{"formula": "amorphous In-Ga oxide (In:Ga = 1:5)", "case": "O atom (bonded to 1 In and 2 Ga; 3.23 Å from the defect) at an O vacancy (charge 0; the missing O was bonded to 3 Ga; nearest metals Ga at 1.5 Å, Ga at 1.8 Å, Ga at 2.4 Å, Ga at 2.9 Å and In at 3.6 Å)", "xc": "HSE06 on r²SCAN geometries", "remark": "such values missed their lab check; a learned potential made the glass", "nuclear quadrupole coupling constant C_Q of ¹⁷O [MHz]": 4.77}
{"formula": "the reaction Si2H6* → SiH3SiH2* + H* on Mo(110) precovered with 6.2 I per nm²", "case": "1.12 nm² cell", "xc": "harmonic transition-state theory on RPBE//rev-vdW-DF2", "remark": "it may split as it lands; the saddle is mainly another motion than the bond's breaking; may be too fast, as any rise to the separated fragments isn't counted; a reactant or product has no intact minimum; the reactant is unbound in this method, so this means little", "log10 of the forward rate coefficient in s⁻¹ at 200 °C": 3.9, "log10 of the forward rate coefficient in s⁻¹ at 300 °C": 5.1, "log10 of the forward rate coefficient in s⁻¹ at 400 °C": 6.0}
{"formula": "α-cristobalite SiO2(101) with a single-silanol density of 4.9 nm⁻²", "case": "band of the bend of OH bonded to Si (mixed with the motion of the slab's own bonds; Si-O stretch of OH bonded to Si; the lower in wavenumber of 2 such; 2 modes per cell) at the reacting site before the step O-HfCl3* + O → O-HfOCl2* + Cl (earlier: HfCl4 binds at O-H and loses Cl as HCl), A_cell = 1.6 nm²", "xc": "r²SCAN+rVV10", "remark": "less sure, as it couples to atoms that were held", "contrib. of named motion to band [%]": 63}
{"formula": "the aqueous equilibrium [Fe(H2O)6]³⁺ + C8H4O4²⁻ ⇌ [Fe(C8H4O4)(H2O)4]⁺ + 2 H2O", "case": "ligand, in any protonation state: phthalate", "xc": "LC-ωPBE-D3(BJ)/SMD//B3LYP-D4 with no outer waters", "remark": "the same calculation in ωB97M-V/SMD missed its lab check; the method's mean absolute error on like measurements is 10.4 log units", "log10 of the association constant at 25 °C": 25.5}
{"formula": "amorphous gallium zinc oxide with an atomic Ga:Zn ratio of 2:1", "case": "O atom (bonded to 3 Ga; 3.74 Å from the defect) at interstitial H (charge +1; as a hydroxyl; nearest metals Ga at 2.3 Å, Ga at 2.4 Å, Ga at 2.6 Å, Zn at 2.6 Å and Zn at 3.0 Å)", "xc": "r2SCAN meta-GGA", "remark": "not checked against measurements; a learned potential made the glass; without the cell's charged background, about 0.2 eV higher per unit of positive charge; with the core hole its sign may differ", "initial-state O 1s core-level binding energy shift relative to the O average in the defect-free film [eV]": 0.50, "initial-state ΔBE(O 1s) vs. the same atom without the defect [eV]": 0.12}
{"formula": "amorphous In-Ga-Zn oxide (In:Ga:Zn = 2:1:2)", "case": "O atom (bonded to 1 In, 1 Ga and 1 Zn; 2.87 Å from the defect) at interstitial H (charge -1; as a hydroxyl; nearest metals Ga at 2.3 Å, Zn at 2.4 Å, In at 2.9 Å, Zn at 3.1 Å and In at 3.3 Å)", "xc": "r2SCAN meta-GGA", "remark": "not checked against measurements; a learned potential made the glass; the structure isn't a minimum in HSE06; metals trap two of the electrons, and in HSE06 such forms are almost never as stable as charge +1; includes a lasting rearrangement of the glass; without the cell's charged background, about 0.2 eV higher per unit of positive charge; with the core hole its sign may differ", "initial-state O 1s core-level binding energy shift relative to the O average in the defect-free film [eV]": -0.17, "initial-state ΔBE(O 1s) vs. the same atom without the defect [eV]": 0.03}
{"formula": "V atom dissolved interstitially in amorphous Ni60Nb40", "case": "relaxation started from the biggest holes in the network, averaged over sites", "xc": "r2SCAN meta-GGA", "remark": "a learned potential made the glass", "Bader partial charge of vanadium at rest, not at the saddle point [e]": 0.68, "Bader volume of V at its equilibrium site [Å3]": 10.8, "magnetic moment of V at its equilibrium site [μB]": 0.6, "shortest V–X distance (X = any atom), relaxed geometry [Å]": 2.31}
{"formula": "beta-gallium oxide", "sg": "No. 12", "case": "potassium substitutional on gallium, octahedral Ga site, -2 charge state, free-carrier scattering neglected, defect concentration 1×10²⁰ cm⁻³", "xc": "HSE06 (partly with r²SCAN force constants) + T-matrix and Boltzmann transport", "remark": "the same calculation in r2SCAN missed its lab check on dopants that give free carriers; the defect's scattering is probably a little low", "average rate of phonon scattering by defects at 1.5 THz from bond-stiffness changes alone [ns⁻¹]": 4.5, "average rate of phonon scattering by defects at 2 THz from bond-stiffness changes alone [ns⁻¹]": 33, "average rate of phonon scattering by defects at 3 THz from bond-stiffness changes alone [ns⁻¹]": 95, "average rate of phonon scattering by defects at 4 THz from bond-stiffness changes alone [ns⁻¹]": 120, "average rate of phonon scattering by defects at 6 THz from bond-stiffness changes alone [ns⁻¹]": 96}